Calculated properties

Compound, Space group, System, Functional, Remark, Result
Ag2ZnGeTe4, I-4, "V substituting for Ge, 1 in 4", AM05, doubtful: it includes the strain energy of another functional's geometry, substitution energy 0.61 eV
Ag8Sn3, "C2/m, No. 12", -, optB88-vdW, -, computed band gap 0.00 eV